Computed values

1. LiTlSe2 [I-42d], (110) surface, 8.4 Å film: sX-LDA valence band maximum below the vacuum level 6.54 eV
2. CaV2O6 [C2/c], (001) surface, 11.1 Å film: PBEsol valence band maximum below the vacuum level 6.83 eV
3. HgZn₂Se₃(0 1 0) surface [Cc], 12.3 Å film: HSE06 valence band maximum below the vacuum level 6.12 eV
4. SnSe3 [P21/m], (100) surface, 16.8 Å film: MS1 valence band maximum below the vacuum level 4.65 eV
5. ordered ReS₀.₅Te₁.₅ [P-1], isolated sheet, 2 layers: mTASK valence band maximum below the vacuum level 4.65 eV
6. BeTlCl₃(1 1 0) surface [C2/m], 13.6 Å film: HSE06 valence band maximum below the vacuum level 7.68 eV
7. Ti3AsSe3 [P63/m], (0001) surface, 3.5 Å film: r2SCAN valence band maximum below the vacuum level 5.17 eV
8. Cu₂SnCl₆, neutral V_{Sn} center in a sheet, 36-atom cell: HSE12s valence band maximum below the vacuum level 6.46 eV
9. Mg₂HfO₄(1 0 0) surface [C2/m], 10.6 Å film: LDA valence band maximum below the vacuum level 6.47 eV
10. C₃NH₅Br [P-1], isolated sheet, 2 layers: r²SCAN+rVV10 valence band maximum below the vacuum level 7.00 eV
11. vanadium(III) oxyfluoride(1 0 0) surface [Pnma], 10.5 Å film: r2SCAN valence band maximum below the vacuum level 4.85 eV
12. MgCd₂S₃, slab cut parallel to the (10-10) plane, about 10 Å thick ({211} on the underlying cubic axes): HSE06 valence band maximum below the vacuum level 5.59 eV
13. AgAsO₃(1 1 0) surface [C2/m], 16.3 Å film: PBEsol+D3(BJ) valence band maximum below the vacuum level 6.14 eV
14. nickel disulfide, Pt_{Ni} center in a sheet, 1 in 8: r2SCAN valence band maximum below the vacuum level 5.48 eV
15. Ga₂AlNP₂(1 0 0) surface [I-4m2], 3.6 Å film: HSE06 valence band maximum below the vacuum level 5.73 eV
16. Sr₂CN₂F₂(11-20) surface [P-3m1], 10.0 Å film: r2SCAN valence band maximum below the vacuum level 4.07 eV
17. ZnO [Pnma], (001) surface, 13.0 Å film: PBEsol valence band maximum below the vacuum level 5.37 eV [experiment: ZnO (P63mc): ionisation energy = 7.47 eV (valence band maximum relative to vacuum)]
18. YNbN2O [Pmc21], (010) surface, 18.5 Å film: HISS valence band maximum below the vacuum level 6.20 eV
19. KBiTe₂(11-20) surface [R-3m], 9.0 Å film: r2SCAN valence band maximum below the vacuum level 4.71 eV
20. ordered CaZnSi₀.₅Ge₀.₅(11-20) surface [P-6m2], 8.4 Å film: MGGAC valence band maximum below the vacuum level 3.94 eV
21. lanthanum tantalate(0 0 1) surface [I4₁/a], 8.6 Å film: HSE06 valence band maximum below the vacuum level 7.83 eV
22. CdI2 [R-3m], sheet, 4 layers: r²SCAN+D3(BJ) valence band maximum below the vacuum level 6.61 eV
23. Cs₂MoOBr₅(1 0 0) surface [I4mm], 7.5 Å film: LDA valence band maximum below the vacuum level 5.43 eV
24. RaBe2P2 [I4/mmm], (100) surface, 11.3 Å film: PBEsol valence band maximum below the vacuum level 3.90 eV